WC predicts that Sr2BiTaO6 [Pmm2] has an energy of formation of -2.6 eV per atom. LAK predicts that Mg2Co3Pt3C2 [P-4m2] (remark: doubtful: it includes the strain energy of another functional's geometry) has an energy of formation of -0.1 eV per atom. PBEsol predicts that FeTaO2Te2 [P2/m] has a density of states within about 0.4 eV of the Fermi level of 0.627 states/eV per atom and a largest spin moment on one atom of 2.767 μB. PET-OMat-S (machine-learned potential) gives Pd4C [Pm-3m] a lowest optical phonon at the zone centre (negative if imaginary) of -117.8 cm⁻¹. PBEsol predicts that trigonal In3AsSb2 [P3m1, trigonal] has a volume of 32 Å³ per atom. PBEsol predicts that monoclinic Li4Mg [C2/m, monoclinic] (+3% biaxial strain parallel to (001), zero out-of-plane strain) has a mean distance to the nearest neighbour of 2.922 Å, a shortest distance from Li to its first shell of neighbours of 2.850 Å and a longest distance from Li to its first shell of neighbours of 3.815 Å. PBEsol predicts that tetragonal TiTaAl6 [P4/mmm, tetragonal] has a lowest optical phonon at the zone centre (negative if imaginary) of 139.9 cm⁻¹. SevenNet-0+D3(BJ) (machine-learned potential) gives tetragonal LaZnNO [P4/nmm, tetragonal] a volume of 14 Å³ per atom.